r2SCAN ΔSCF on r2SCAN+rVV10 geometries predicts that a surface Cu atom (bonded to 9 Cu, and to B of the adsorbate; level with the adsorbate-free surface's top heavy atom; one of 3 alike) beside reacted BI3 (split into BI (on Cu) and 2 × I (on Cu)) on adsorbate-free Cu(111) (surface concentration Γ = 1.14 nm⁻²) (remark: its lab check passed, but had no case like this; other products may be lower) has a core-level Cu 2p3/2 binding energy (from the Fermi level, calibrated to one measured line) of 933.03 eV, a core-level Cu 2p3/2 binding-energy shift (relative to the substrate's own line) of 0.23 eV, an initial-state part of the Cu 2p3/2 shift (relative to the substrate's own line) of 0.39 eV and a final-state (screening) part of the Cu 2p3/2 shift (relative to the substrate's own line) of -0.16 eV.